- Mg7NiSi4O16 [No. 2], evaluated at temperature T = 600 K: r2SCAN+U median velocity of phonons carrying heat along the best-conducting direction 3.4 km s⁻¹, median phonon lifetime (heat-carrying modes, κ_max direction) 2.5 ps
- ZnSe [Fm-3m]: HSE06 + SOC 300 K intrinsic carrier concentration 1.7e+20 cm⁻³, 600 K intrinsic carrier concentration 2.3e+20 cm⁻³, 900 K intrinsic carrier concentration 3e+20 cm⁻³